[r²SCAN+D3(BJ)-ATM+SOC] Pd5Ag [Cmmm], (010) surface, 17.6 Å film (remark: doubtful: it includes the strain energy of another functional's geometry): surface energy γ = 1.99 J m-2
[HSE] HfMn2P2(100) slab [I4/mmm], 5.7 Å film (remark: doubtful: it includes the strain energy of another functional's geometry): surface energy γ = 0.66 J m-2
[LDA (VWN)] B19 WIr(001) slab, 9.6 Å film (remark: doubtful: it includes the strain energy of another functional's geometry): surface energy γ = 3.02 J m-2
[DFT-LDA] Rh(001) slab [Fm-3m], 13.2 Å film (remark: doubtful: it includes the strain energy of another functional's geometry): surface energy γ = 3.02 J m-2
[PET-OMat-S+D3(BJ) (machine-learned potential)] ordered Cd0.4Zn0.6S0.6Se0.4(11-20) slab [R3m], 8.0 Å film: surface energy γ = 0.48 J m-2
[PET-OMAD-S (machine-learned potential)] InSbSe2 [R-3m], (11-20) surface, 18.7 Å film: surface energy γ = 0.37 J m-2
[r²SCAN] K2Ti2O5(010) slab [C2/m], 3.8 Å film: surface energy γ = 0.55 J m-2
[r²SCAN+SOC] Mg2RhAl3 [P63/mmc], (10-10) surface, 13.6 Å film: surface energy γ = 0.98 J m-2
[HSE] Sc2MnFeCGe2(010) slab [Cm], 7.3 Å film (remark: doubtful: it includes the strain energy of another functional's geometry): surface energy γ = 1.70 J m-2
[PET-OMAD-S (machine-learned potential)] Ca5Ag(110) slab [P4/mmm], 10.6 Å film: surface energy γ = 0.47 J m-2
[BEEF-vdW] Nb4VRu [P4/mmm], (101) surface, 9.0 Å film (remark: doubtful: it includes the strain energy of another functional's geometry): surface energy γ = 2.67 J m-2
[SevenNet-l3i5 (machine-learned potential)] Cs2AgRhF6(110) slab [Fm-3m], 12.4 Å film: surface energy γ = 0.26 J m-2
[GGA-PBEsol] NaO(110) slab [Cmce], 4.3 Å film: surface energy γ = 0.54 J m-2
[MS-B86bl] RhCoCuAl3(010) slab [Amm2], 10.4 Å film (remark: doubtful: it includes the strain energy of another functional's geometry): surface energy γ = 1.67 J m-2
[r²SCAN+D3(BJ)-ATM+SOC] Ag8In3 [C2/m], (100) surface, 4.5 Å film (remark: doubtful: it includes the strain energy of another functional's geometry): surface energy γ = 1.13 J m-2
[GGA-PBEsol] Zr4GaSnC2(11-20) slab [P-6m2], 6.6 Å film: surface energy γ = 2.13 J m-2